DFT results

Compound, System, Method, Shortest intermolecular Ti···C distance [angstrom]
solid Ti(C5H5)(C3H3N2)Cl2 (C3H3N2 has SMILES c1cn[n-]c1), "molecular crystal, space group Pbca, Z = 8", rev-vdW-DF2, 4.14
solid Ti(C5H12N3)2(C5H5)Cl (C5H12N3 has SMILES CN(C)C(=[N-])N(C)C), "crystal of discrete molecules packed in P21/c, 4 f.u. in the primitive cell", rev-vdW-DF2, 4.35